Bi₂Se₂Te, neutral selenium-on-tellurium antisite (Se_Te) in a sheet, cell size N_atoms = 35 / PBE / IP 5.94 eV
w-indium nitride(112̄0) surface, d_slab = 5.4 Å / PBE / IP 5.19 eV
MgScGaO4 [R3m], (11-20) surface, 4.9 Å film / PBEsol / IP 5.62 eV
In₂AlAs₃(100) surface [I4̄m2, #119], d_slab = 4.2 Å / r2SCAN / IP 5.42 eV